[GGA-PBE] fluorite-type barium chloride, uniaxially strained by -1.5% along [001]: electron effective mass = 0.41 mₑ
[PBE+U] orthorhombic PtLi2P2O7 in #74: theoretical band-gap energy = 0.9 eV
[TPSS] 15R-ZnS in R3m, +1% uniaxial strain along [1-100]: theoretical minimum direct band gap = 2.198 eV [lab value: unstrained ZnS (zinc blende, F-43m): band gap = 3.7 eV]
[GW (G₀W₀@LDA)] tetragonal bismuth oxide bromide in #129, biaxial ε_∥ = +2.4%, (001) plane: theoretical minimum direct band gap = 3.305 eV [lab value: unstrained BiOBr (P4/nmm): smallest direct gap = 3.0 eV (293 K, optical absorption)]